First-principles data

crystal	space group	theory	energy relative to the Fd-3m structure [meV/atom]
SnO2	P6_222, #180	rigid-ion Morse (force field)	-5.17
2H-SnS2	P-3m1, #164	MACE-MPA-0+D3(BJ) (machine-learned potential)	3.79